Computed values

Formula	Symmetry	Case	Functional	Remark	Li 1s core-level shift with respect to Li_Be in the -1 charge state [eV]	Initial-state component of the Li 1s XPS chemical shift, referenced to lithium substituting for beryllium in the -1 charge state [eV]	Final-state screening term in ΔEB(Li 1s) relative to Li_Be(q = -1) [eV]
wurtzite BeO	P63mc	F on O's site next to Li on Be's site, charge 0, atom: Li with 3 O at 1.79 to 1.80 Å and 1 F at 1.85 Å, part of the defect	r2SCAN ΔSCF	such values missed their lab check, which had only other elements	1.34	1.24	0.10